Computed values

Task: estimate the DFT-HSE06 result for ZnInGa3 in Cm.
Answer: computed energy band gap 0.0 eV

Q: What does DFT-HSE06 give for Hf4C2SbTe in P-6m2?
A: The computed energy band gap is 0.0 eV.

Q: What does DFT-HSE06 give for CuAgGa2Se2Te2 in P1 (lattice parameters set to CuAgAl2Se2Te2 values)?
A: The computed energy band gap is 1.2 eV.

Q: What does OFR2 give for scandium monotelluride (ScTe) in P4/nmm?
A: The computed energy band gap is 0.0 eV.

Task: estimate the HSE06+D3(BJ) result for GaBNAs in P-6m2 (+1% biaxial strain in the (0001) plane, other dimensions held).
Answer: computed energy band gap 0.4 eV

Q: What does v2-sregTM give for Mg6SnPbNF in F-43m?
A: The computed energy band gap is 0.0 eV.

Q: What does PBEsol+DMFT give for NiSc in Cmcm?
A: The computed energy band gap is 0.0 eV.

Task: estimate the DFT (LDA) result for LaCo5Al2 in I4/mmm.
Answer: computed energy band gap 0.0 eV

Q: What does DFT-r2SCAN give for ZrPtGe in P-62m (lattice parameters set to ZrNiGe values)?
A: The computed energy band gap is 0.0 eV.

Q: What does HISS give for Ba2ZnCdSn2 in C2/m?
A: The computed energy band gap is 0.0 eV.

Task: estimate the DFT-r2SCAN result for Hg5SSe3Te in R3m.
Answer: computed energy band gap 0.0 eV

Task: estimate the mTASK result for AgSn2Sb3 in Cc.
Answer: computed energy band gap 0.0 eV